First-principles data

We ran DD-PBE0 on HSE06 geometries on the Li-H pair (Li_Ga–Hᵢ) in wurtzite GaN (P6₃mc, No. 186) (charge +1, spin 1, about Cs symmetry, nucleus: Ga with 4 N at 1.93 to 1.95 Å, 1.95 Å from the atom with the most spin, mean of 2 alike, the lower in isotropic coupling's size of 2 such) and found that its CQ(⁶⁹Ga) is 13.0 MHz and its net unpaired spin inside the atomic Voronoi polyhedron is -0.007 electrons.